Computed values

formula; space group; system; functional; nearest-neighbour Ge–S distance, charge state +4 [Å]; Ge off-site displacement, q = +4 [Å]; nearest-neighbour Ge–S distance, charge state +2 [Å]; Ge off-site displacement, q = +2 [Å]
zinc-blende CdS; F-43m; Ge on S's site; r2SCAN meta-GGA; 2.38; 2.17; 2.40; 1.65